DFT results

spinel Y2ZnSe4, substitutional N on the Se site, under the most favorable growth conditions for the defect; r2SCAN+rVV10 with HSE06 band edges; defect formation energy ΔH_D,q (q = +1, E_F = E_V): 2.26 eV; defect formation energy ΔH_D,q (q = -1, E_F = E_V): 2.66 eV
CaPd2As2 (I4/mmm, #139); r²SCAN; average volume per atom: 18.9 A^3/atom
dolomite-type CaSn(BO3)2, Ca-site vacancy, under the most favorable growth conditions for the defect; r2SCAN with HSE06 band edges; defect formation energy ΔH_D,q (q = -1, E_F = E_V): 6.02 eV; defect formation energy ΔH_D,q (q = -2, E_F = E_V): 8.16 eV
YZnGe (P63/mmc), (10-10) surface, ending in half a plane of Y over ZnGe; r²SCAN; mean of the two principal surface stresses (tension positive): 1.0 N/m
Ti4ZnN2 (Cmcm, #63), (001) surface, top layer TiZn, then Ti; r²SCAN; WF: 4.16 eV
SrZnPF (P4/nmm, #129), antisite Zn on the Sr sublattice; HSE; acceptor level (-/0) above E_v: 1.08 eV; acceptor level (-/0) below E_c: 0.63 eV; double acceptor level (2-/-) above E_v: 1.38 eV; double acceptor level (2-/-) below E_c: 0.33 eV
HfTa2P (Cmcm), (130) surface, ending in P over Hf; r²SCAN; mean of the two principal surface stresses (tension positive): 3.1 N/m
Hf2ON2 (I4/mmm, #139), substitutional S on the N site; r2SCAN with HSE06 band edges; unpaired-electron count n_unp at a net charge of +1: 0.00; unpaired-electron count n_unp at a net charge of 0: 1; unpaired-electron count n_unp at a net charge of -1: 0.00